DFT results

harmonic transition-state theory on rev-vdW-DF2 gives the reaction cyclo[C(CC)CCCHCHCH]* → CCHCHCHC(C)CC* on Mo(321) (remark: this method missed its lab check on barriers) a log10 of the forward rate constant in s⁻¹ at 200 °C of 4.9, a log10 of the forward rate constant in s⁻¹ at 300 °C of 6.4, a log10 of the forward rate constant in s⁻¹ at 400 °C of 7.5 and a base-10 logarithm of the reverse reaction rate constant in s⁻¹ at 300 °C of 6.9.

transition-state theory on rev-vdW-DF2//r2SCAN+rVV10 gives the reaction Ge-H* + HfCl4 → Ge-HfCl3* + HCl on Si0.5Ge0.5(100)-2×1 surface with one hydrogen atom bonded to each end of every dimer (1.22 nm² cell, gas at 10 Pa) (remark: this method missed its lab check on sticking probabilities; one random arrangement of the alloy; with estimated vibrations) a log10 of the net turnover frequency in s⁻¹ at 150 °C, neglecting competing reactions of -11.0, a log10 of the net turnover frequency in s⁻¹ at 250 °C, neglecting competing reactions of -8.8, a log10 of the net turnover frequency in s⁻¹ at 350 °C, neglecting competing reactions of -7.3 and a log10 of the net turnover frequency in s⁻¹ at 450 °C, neglecting competing reactions of -6.1.

HISS gives chlorine substituting for oxygen in amorphous gallium zinc oxide with Ga:Zn = 1:2 (at an O site originally bonded to Ga at 1.85 Å, Zn at 1.97 Å, Zn at 2.02 Å, Zn at 2.12 Å) (remark: a learned potential made the glass; not checked against measurements; one site in one model) an O vacancy filling energy relative to ½Cl2 (q = 0 empty, q = +1 filled, EF at the CBM, negative if exothermic) of -1.57 eV and an O vacancy filling energy relative to ½Cl2 (q = +2 empty, q = +1 filled, EF at the CBM, negative if exothermic) of -3.00 eV.

CCSD(T)//ωB97X-D3(BJ) gives the MnI2 + I⁻ channel of DEA to gaseous MnI3 (remark: not checked against measurements) a thermochemical reaction threshold ΔE(0 K) of -2.27 eV.

rev-vdW-DF2//r2SCAN+rVV10 predicts that EtSH adsorbed on bare wurtzite ZnO(10-10) (coverage 0.75 per nm², reacted: split into C2H5S (on Zn) and H (on O), 1 S-H bond opened) (remark: not checked against measurements; other products may be lower) has an adsorption energy with surface reaction, referenced to the gas-phase molecule (exothermic negative) of -1.54 eV.

TASK on r2SCAN+rVV10 geometries predicts that FE BaTiO3 (tetragonal, P4mm, (001) orientation) between the Rh-terminated faces of two RhAl(001) electrodes shorted together (16 cation planes thick, ending in TiO2 below and BaO above, CsCl-type RhAl strained to fit the film, abrupt single-domain model, polarized toward the top interface) (remark: the same calculation in HSE06 missed its lab check; the electrode is strained by up to 5.7%) has an electron Schottky barrier height with polarization pointing away from the interface of 0.44 eV, a φBn at the interface where P points from the film into the electrode of 0.49 eV, a hole Schottky barrier height with polarization pointing away from the interface of 2.19 eV and a hole Schottky barrier height with polarization pointing toward the interface of 2.14 eV.

RPBE//rev-vdW-DF2 predicts that O3* dissociation to O2* + O* on O/Ru(0001) with an initial coverage of 9.8 O atoms/nm² (1.02 nm² cell) (remark: not checked against measurements; an adsorbed state may be short-lived; it may split as it lands) has a reaction energy E_rxn, non-interacting separate adsorbates of -2.01 eV.

r2SCAN+rVV10//rev-vdW-DF2 predicts that the CHCCHCO adsorbate on Rh(111) (remark: the same calculation in rev-vdW-DF2 missed its lab check; the slab's lower magnetic state isn't used) has a ΔE_ads (negative for stable adsorption) of -4.63 eV and a formation energy referenced to gas-phase CH4, H2O and H2 of 4.87 eV.